aqueous cleavage of the Si-O bond of Si(OH)2-O in the ring Si(OH)2O(SiH2O)3 (a cluster model of SiO2) by HF2⁻, 3 additional explicit water molecules, 1 M etchant, associative mechanism | ωB97M-V/C-PCM//B3LYP-D4 (remark: this method missed its lab check) | free energy of the pre-reaction complex with respect to the isolated reactants at 25 °C: 12.5 kJ mol⁻¹ | Gibbs free energy of the first transition state (Si-F bond formation) relative to the separated reactants at 25 °C: 36.8 kJ mol⁻¹ | ΔG_IM relative to the sum of the isolated reactants (adduct intermediate, T = 25 °C): 25.6 kJ mol⁻¹ | Gibbs free energy of TS2 (Si–O bond cleavage with H transfer) relative to the separated reactants at 25 °C: 43.7 kJ mol⁻¹ | ΔG of the product complex vs. separated reactants (25 °C): 17.1 kJ mol⁻¹
the reaction SiBrI2* → SiI2* + Br* on Si-terminated Mo3Si(110) | r2SCAN+rVV10//rev-vdW-DF2 (remark: the same calculation in rev-vdW-DF2 missed its lab check) | barrier height from the adsorbed reactant to the transition state: 0.46 eV
hydroxylated (0001) surface of α-Al₂O₃ with a bridging OH density of 15.3 nm⁻², surface O atom (bonded to H and 2 Al, and to Zn of the adsorbate; donating 2 H bonds to O; level with the adsorbate-free surface's top heavy atom; one of 2 alike) beside the adsorbed product of the step O-H* + ZnEt2 → O-ZnEt* + C2H6, coverage = 0.73/nm2 | HSE06 ΔSCF on r2SCAN+rVV10 geometries (remark: its lab check passed, but had no case like this; the product may have lower forms) | O 1s core ionization energy (relative to the vacuum level of the surface with no adsorbate, calibrated using one experimental peak): 535.37 eV | O 1s CLS relative to the substrate component: 1.21 eV
Si vacancy near the SiO₂/Si₀.₇₅Ge₀.₂₅(001) interface (Si₀.₇₅Ge₀.₂₅ strained to Si), 0.6 Å into the Si0.75Ge0.25 from interface 2, at a site bonded to 2 O + 2 Si, Fermi level at the VBM of Si0.75Ge0.25, against Si | HSE06 (remark: one site in one model; includes a wider rearrangement of the stack; not converged with the cell's size; not checked against measurements) | E^f (q = +1): 2.34 eV | E^f (q = 0): 2.29 eV | E^f (q = -1): 3.89 eV | E^f (q = -2): 4.65 eV
Cl⁻ formation from gaseous SiCl₂(NH₃) by electron-induced ion-pair dissociation, leaving SiCl(NH₃)⁺ | PBE0-D3(BJ)//ωB97X-D3(BJ) (remark: not checked against measurements) | thermochemical onset at 0 K: 7.15 eV
clean Si(001)-(2×1) surface, band of the rock of SiH3 bonded to C (mixed with the motion of the slab's own bonds; skeletal bend at C bonded to four Si; the lower in wavenumber of 2 such; one mode per cell) at the reacting site after the step SiH4(g) → SiH3* + H* (at the two atoms of one dimer (bare Si and bare C)), simulation cell of 2.4 nm² | rev-vdW-DF2 (remark: not checked against measurements; the product may have lower forms) | absolute IR intensity A per cell (E-field perpendicular to the surface): 0.0 km/mol
otherwise H-passivated Si(001)-2×1 surface, reaction SiHCl(g) → SiHCl* (addition to dangling bonds; the Si atom bridges the two sites) at the two atoms of one dimer (bare Ge and bare Ge), surface supercell of 2.36 nm² | rev-vdW-DF2//r2SCAN+rVV10 (remark: r2SCAN+rVV10 missed its lab check on barriers; a barrierless path may exist; other bonds change too) | reverse barrier: 0.22 eV
freestanding (112)-oriented tetragonal Hf₀.₅Zr₀.₅O₂ (P42/nmc) thin film with a thickness of 8 cation layers, orientation referred to a 3.6 Å × 3.6 Å × 5.2 Å cell, cation planes alternately Hf and Zr, peroxide formed by adding 1 O per 37 Å² to each face | r2SCAN+rVV10 (remark: not checked against measurements) | mean effective coordination number CN_eff for cation plane 1 from the top surface and its counterpart from the bottom surface: 5.8 | mean effective coordination number CN_eff for cation plane 2 from the top surface and its counterpart from the bottom surface: 6.7 | mean effective coordination number CN_eff for cation plane 3 from the top surface and its counterpart from the bottom surface: 7.3 | mean effective coordination number CN_eff for cation plane 4 from the top surface and its counterpart from the bottom surface: 6.3
reduced-density amorphous InGaZnO₄ (ρ = 5.24 g cm⁻³), O atom (bonded to 1 In, 1 Ga and 1 Zn; 1.92 Å from the defect) at interstitial H (charge -1; as a hydroxyl; nearest metals Ga at 2.4 Å, Zn at 2.5 Å, Zn at 2.5 Å, In at 2.6 Å and In at 3.1 Å) | LAK on r2SCAN geometries (remark: such values missed their lab check; a learned potential made the glass; metals trap two of the electrons, and in HSE06 such forms are almost never as stable as charge +1; includes a lasting rearrangement of the glass) | C_Q(¹⁷O): 3.78 MHz
a-In–Ga–Zn–O with cation ratio In:Ga:Zn = 2:1:1, Zn atom (bonded to 4 O; 3.10 Å from the defect) at interstitial H (charge -1; as H on metal; nearest metals In at 1.8 Å, In at 2.3 Å, Zn at 2.4 Å, Zn at 3.0 Å and Zn at 3.1 Å) | LAK on r2SCAN geometries (remark: such values missed their lab check; a learned potential made the glass; usually not the lowest form at this charge) | ⁶⁷Zn C_Q: 21.0 MHz
ZrCp(NMe2)3 adsorbed on a free monolayer of MoS2, molecular adsorption, coverage 0.72 nm⁻² | r2SCAN+rVV10 | q_ads (Bader, net): 0.04 e | vacuum-level change caused by the adsorbate: -0.23 eV
the gas-phase reaction SiMe2(NMe2)2 + HF → SiMeF(NMe2)2 + CH4 | transition-state theory on r2SCAN-D4//PBE0-D3(BJ) (remark: not checked against measurements; the barrier from the reactants' complex may be much higher) | log10 of the pseudo-first-order rate constant in s⁻¹ at 100 Pa of co-reactant and 200 °C: -10.8 | log10 of the pseudo-first-order rate constant in s⁻¹ at 100 Pa of co-reactant and 300 °C: -8.5 | log10 of the pseudo-first-order rate constant in s⁻¹ at 100 Pa of co-reactant and 400 °C: -6.9
In (I4/mmm, No. 139) | HSE06 (remark: not checked against measurements) | G/A (ballistic) across (001): 1.08 ×10¹⁵ S/m² | G/A (ballistic) across (100): 0.977 ×10¹⁵ S/m² | G/A (ballistic) across (110): 1.04 ×10¹⁵ S/m² | G/A (ballistic) across (101): 1.02 ×10¹⁵ S/m² | G/A (ballistic) across (111): 1.03 ×10¹⁵ S/m² | average Sharvin conductance per unit area over all plane orientations: 1.02 ×10¹⁵ S/m²
process OsO₃F(g) + e⁻ → OsO₂F(g) + O⁺(g) + 2e⁻ | B2GP-PLYP-D3(BJ)//ωB97X-D3(BJ) (remark: not checked against measurements) | thermochemical onset at 0 K: 17.47 eV
perovskite SrTiO₃/BaZrO₃ (110) superlattice, 3 and 1 cation planes in turn, stress-free, space group Pmc21, pseudocubic axes a ≤ b, single domain at 0 K and fixed strain | PBEsol (remark: the same calculation in r2SCAN+rVV10 missed its lab check; the cell is polar, so this may be a frozen ferroelectric's response; its symmetry isn't settled; omits the quantum motion that keeps real SrTiO3 non-polar) | avg. static dielectric constant κ: 138 | total (electronic + ionic) out-of-plane dielectric constant: 101 | static dielectric constant along a: 190 | ε_b(0): 190 | zero-frequency relative permittivity for E ∥ c: 34.8
missing oxygen atom in amorphous In-Ga-Zn oxide with In, Ga and Zn in the atomic ratio 1:1:4 | HISS (remark: a learned potential made the glass; not checked against measurements) | σ over sites of the lowest single-hop barrier for vacancy migration, charge +2: 0.36 eV
F on O's site in amorphous In-Ga-Zn oxide (In:Ga:Zn = 2:1:2), at an O site originally bonded to Zn at 2.01 Å, In at 2.08 Å, In at 2.19 Å, In at 2.24 Å | r2SCAN (remark: a learned potential made the glass; not checked against measurements; one site in one model) | ΔE for filling V_O with ½F₂ (q = 0 → +1, E_F = E_CBM, negative if favorable): -4.56 eV | ΔE for filling V_O with ½F₂ (q = +2 → +1, E_F = E_CBM, negative if favorable): -5.39 eV
neutral loss of SH on electron ionization of gaseous SiCl₃(SH) (products: SiCl₃⁺ + SH + 2 e⁻) | CCSD(T)//ωB97X-D3(BJ) (remark: not checked against measurements) | thermochemical onset at 0 K: 11.65 eV
Hf₀.₅Zr₀.₅O₂ (Pca2₁) doped with Ti at 6.25% of the cation sublattice, fully relaxed, single Hf₁₅Zr₁₅Ti₂O₆₄ SQS | r2SCAN+rVV10 (remark: not checked against measurements) | average high-frequency dielectric constant ε_∞: 5.02
elementary step Ru(C₂H₅)F₄(ads) + H(ads) → RuF₄(ads) + C₂H₆(ads) on the Al-terminated (100) surface of RuAl | rev-vdW-DF2 (remark: this method puts whole depositions too far uphill) | reaction energy relative to isolated adsorbed species, without coadsorbate interactions: -0.27 eV
OH-terminated amorphous HfO₂ (6.7 OH nm⁻²), reaction O-H* + Hf(NEtMe)4 → O-Hf(NEtMe)3* + HNEtMe (Hf(NEtMe)4 = tetrakis(ethylmethylamido)hafnium) at a full inhibitor layer of acetylacetone (enol) (bound by Hacac + OH* → C5H7O2* + H2O; 3.3 per nm²), supercell area of 1.19 nm² | ωB97M-V//r2SCAN+rVV10 (remark: not checked against measurements; a surface atom is drawn up, over an unknown barrier; an unconfirmed saddle; one patch of a glass that a learned potential made) | E_TS − E(separated reactants): 1.07 eV | shift of the transition-state energy by the inhibitor, inhibited less uninhibited surface, each at its best site: 3.32 eV
Ru at the symmetric Σ17 [001] tilt grain boundary with (530) boundary plane in bcc Mo, 0.87 nm² per solute atom | r2SCAN (remark: only its sign was checked against measurements) | ΔW_sep per solute atom (Rice-Wang), as-cleaved solute site, negative for embrittlement: 0.18 eV | ΔW_sep per unit area, no solute redistribution after cleavage: 0.03 J/m²
0.25 ML O(fcc)/Ir(111)-(2×2), surface Ir atom (bonded to 9 Ir, and to 2 C of the adsorbate; 1.0 Å below the adsorbate-free surface's top heavy atom) beside intact adsorbed hexafluorobutadiene, coverage = 0.98/nm2 | PBEsol ΔSCF on r2SCAN+rVV10 geometries (remark: its lab check passed, but had no case like this; at best metastable, as a reacted form is lower; a bond of the surface opens) | Ir 4f7/2 binding energy (referenced to the Fermi level, calibrated to one measured line): 60.78 eV | Ir 4f7/2 CLS relative to the substrate component: -0.03 eV
bare MgO(100), reaction Mg* + Hacac(g) → Mg(acac)* + H* (on O) at a top Mg atom (originally bonded to 5 O), 1.41 nm² cell | r2SCAN+rVV10 (remark: not checked against measurements) | reaction energy ΔE for taking up the ligand: -1.45 eV
EtSH adsorbed on bare Cu(100), coverage 0.99 per nm², intact | rev-vdW-DF2 (remark: the same calculation in r2SCAN+rVV10 missed its lab check) | binding energy to the surface (negative if bound): -0.85 eV
a shorted capacitor of polar (Pca21) Hf0.5Zr0.5O2 (111) between Ru(0001) electrodes, 6 cation planes thick, ordered alloy, at -2% biaxial strain, hcp Ru strained to fit the film, abrupt single-domain model, polarization counted from cubic fluorite | PBEsol with a finer k-mesh on r2SCAN+rVV10 geometries (remark: the same calculation in HSE06 missed its lab check) | electron Schottky barrier height with polarization pointing away from the interface: 1.55 eV | φ_Bn at the interface where P points from the film into the electrode: 1.75 eV | hole barrier Φ_h at the interface with negative bound polarization charge: 2.52 eV | Schottky barrier for holes Φ_Bp (P toward the contact): 2.31 eV
the (102)[010] symmetric tilt grain boundary in θ-CuAl2 | PBEsol (remark: not checked against measurements) | work of separation into two free surfaces: 2.43 J/m²
a-Si₃N₄ with 4.3 NH₂/nm² and 4.3 NH/nm², reaction Mo(CO)6 → Mo(CO)5* + CO at a full inhibitor layer of 2,2,6,6-tetramethyl-3,5-heptanedione (enol) (bound by Hthd + NH2* → C11H19O2* + NH3; 1.7 per nm²), at a gas pressure of 10 Pa, in a 1.16 nm² simulation cell | transition-state theory on rev-vdW-DF2//r2SCAN+rVV10 (remark: not checked against measurements; from a constrained structure, not a true saddle; its edge-sharing tetrahedra may be unusually reactive; one patch of a glass that a learned potential made; the final products' energy is unknown; the slab has a lower form; with estimated vibrations) | log10(net TOF / s⁻¹) at 150 °C, without competing reactions: -65.0 | log10(net TOF / s⁻¹) at 250 °C, without competing reactions: -52.7 | log10(net TOF / s⁻¹) at 350 °C, without competing reactions: -44.2
gas-phase ion-pair formation e⁻ + tBuCl → tBu⁺ + Cl⁻ + e⁻, parent molecule: tert-butyl chloride | r2SCAN-D4//ωB97X-D3(BJ) (remark: not checked against measurements) | thermochemical onset at 0 K: 6.59 eV
initial intermediate in aqueous-phase Ge–Si bond breaking by HF in the GeH(OH)₂–SiH₃ cluster model of SiGe, 3 further explicit waters, etchant at 1 mol/L, associative path; at this point: adduct | ωB97M-V/SMD//B3LYP-D4 | WBI(Ge–Si_leaving): 0.94 | IAO atomic charge at the Ge centre: 1.00 e | IAO charge q(Si) of the leaving atom: 0.43 e | Wiberg bond order (WBO) of the new germanium–fluorine bond: 0.30
methylated a-SiO₂ representing SiOCH, with surface densities of 2.8 nm⁻² for Si-CH₃ and 1.4 nm⁻² for OH, reaction [C5H15N2Si]* + Ru(tmm)(CO)3 → [C5H15N2Si]Ru(tmm)(CO)2* + CO (Ru(tmm)(CO)3 = tricarbonyl(trimethylenemethane)ruthenium) at a full inhibitor layer of tris(dimethylamino)(methyl)silane (bound by SiMe(NMe2)3 + H* → SiC5H15N2* + C2H7N; 0.7 per nm²), at a gas pressure of 10 Pa, in a 1.45 nm² simulation cell | transition-state theory on optB88-vdW//r2SCAN+rVV10 (remark: not checked against measurements; an unconfirmed saddle; one patch of a glass that a learned potential made; the slab may have a lower form; with estimated vibrations) | log10(k/s⁻¹) from the adsorbed state at 250 °C: -6.1
cyclo-CH₂CH₂CH₂CH₂CHCH adsorbed on W(110) | optB88-vdW//rev-vdW-DF2 (remark: the same calculation in rev-vdW-DF2 missed its lab check on binding energies) | ΔG_ads (harmonic approximation, 200 °C, 10 Pa): -0.42 eV | ΔG_ads (harmonic approximation, 300 °C, 10 Pa): -0.14 eV | ΔG_ads (harmonic approximation, 400 °C, 10 Pa): 0.13 eV